Compound	System	Functional	Remark	Result
the reaction SiH4* → SiH3* + H* on Si-terminated NbSi2(10-12)	-	rev-vdW-DF2	-	TS Si···H distance (bond cleavage) 1.98 Å; absolute value of the transition-state imaginary frequency, frozen slab 500 cm-1; Q_ads^TS (Bader, net) -0.56 e; zero-point vibrational energy correction to the forward reaction barrier -0.06 eV
adsorbate-free Mo(110)	Hf atom (in Cl3Hf; bonded to 3 Cl, and to 4 Mo of the surface) of the adsorbed product of the step HfCl4 → HfCl3* + Cl*, θ = 0.89 nm⁻²	r2SCAN ΔSCF on r2SCAN+rVV10 geometries	not checked against measurements; the product may have lower forms; less sure for a transition metal in a compound	ΔBE(Hf 4f7/2) vs. Hf bonded to 4 Cl in gas-phase HfCl4, after adding the work function Φ of the adsorbate-free surface -4.19 eV; initial-state contribution to ΔCEBE(Hf 4f7/2) w.r.t. Hf bonded to 4 Cl in an isolated HfCl4 molecule, with the work function φ of the adsorbate-free slab added -1.03 eV; relaxation contribution to the Hf 4f7/2 chemical shift relative to Hf bonded to 4 Cl in the free HfCl4 molecule, after addition of the adsorbate-free substrate's work function -3.16 eV
ZrO2 (polar orthorhombic, No. 29) doped with Sc and V on 6.25% and 6.25% of the cation sites respectively	fully relaxed, one Zr28Sc2V2O64 special quasirandom structure (SQS), single-domain, x_1 along the long axis and x_3 along P, with P referenced to fluorite	HSE06	not checked against measurements; the polar phase is strongly distorted	33 component of the piezoelectric strain tensor d -2.0 pm/V; 31 component of the piezoelectric strain tensor d -6.6 pm/V; 32 component of the piezoelectric strain tensor d -3.0 pm/V; 15 component of the piezoelectric strain tensor d -11.8 pm/V; 24 component of the piezoelectric strain tensor d 7.5 pm/V; substrate-clamped piezoelectric response d33,f along c -4.28 pm/V
gaseous CH3CHP(O)(OH)2	-	ωB97M-V//ωB97X-D3(BJ)	not checked against measurements	electron affinity E(optimized neutral) − E(optimized anion) 1.56 eV
free-standing (-111) slab of monoclinic (P21/c) HfO2 with 5 cation layers	biaxially strained by -3%, no adsorbates	r2SCAN+rVV10	not checked against measurements; the k-mesh can miss a band edge	mean IE of the two faces 7.17 eV; average electron affinity (EA) of the top and bottom surfaces 2.76 eV; calculated VBM–CBM gap (counting any surface states) 4.4 eV
CH2N(ads) → HCN(ads) + H(ads) on NiSi(111) with mixed Ni/Si termination	-	optB88-vdW//rev-vdW-DF2	the same calculation in rev-vdW-DF2 missed its lab check	activation energy from the adsorbed reactant 1.43 eV
gaseous MoCpH2	name: (cyclopentadienyl)dihydridomolybdenum	ωB97M-V//ωB97X-D3(BJ)	-	Mo(4d) character of the attached electron's orbital at the anion's equilibrium geometry 71 %; C(2p) character of the attached electron's orbital at the anion's equilibrium geometry 25 %; RMS radius of the excess-electron orbital in the relaxed anion 1.8 Å
isolated neutral Y–Os diatomic system	lowest state found, E(AB) − E(A) − E(B)	scalar-relativistic r2SCAN	not checked against measurements; lacks spin-orbit coupling, which matters here	two-body interaction energy at 1.8 Å separation -1.329 eV; two-body interaction energy at 2 Å separation -3.767 eV
Ca-deficient perovskite CaTiO3 with 1 Ca-site vacancy and 2 Ca-site La per 8 f.u.	lowest arrangement found, stress-free, space group Pmm2, pseudocubic axes a ≤ b ≤ c	PBEsol	not checked against measurements; the perovskite cell's tilts and polarity may come from its cation order; the cell is polar, so this may be a frozen ferroelectric's response; includes local shifts around the defects	ionic polarization P_ion (nominal charges) 27.8 μC/cm2
elemental silicon-I	complex of substitutional zinc and substitutional zinc, charge +1, spin 1/2, about C2h symmetry, nucleus: Si with 4 Si at 2.35 to 2.36 Å, 3.79 Å from the atom with the most spin, mean of 4 alike	PBEsol on HSE06 geometries	probably depends on the cell's size; sensitive to the k-mesh	atomic spin population (Voronoi partitioning) 0.016 electrons
bare (100) face of TiN	reaction MoOCl4 → MoOCl3* + Cl* at a full inhibitor layer of butanethiol (bound by BuSH → C4H9S* + ½ H2; 5.6 per nm²), less one molecule per cell,, lateral cell area: 1.78 nm²	r2SCAN+rVV10	not checked against measurements; from a constrained structure, not a true saddle; the inhibitors move aside, over an unknown barrier; the reference layer relaxed to a lower form; the top may be a constrained point on the way into the layer	E_TS relative to the separated reactants -1.21 eV; shift of the transition-state energy by the inhibitor, inhibited less uninhibited surface, each at its best site 4.25 eV
amorphous indium gallium zinc oxide with an atomic ratio of In:Ga:Zn = 2:1:2	Ga atom (bonded to 5 O; 3.28 Å from the defect) at an O vacancy (charge +2; the missing O was bonded to 1 In and 2 Ga; nearest metals Ga at 2.6 Å, In at 2.7 Å, Ga at 2.8 Å, Zn at 3.3 Å and Ga at 3.3 Å)	HSE06 on r2SCAN geometries	such values missed their lab check; a learned potential made the glass	C_Q (e²qQ/h) of ⁷¹Ga 15.1 MHz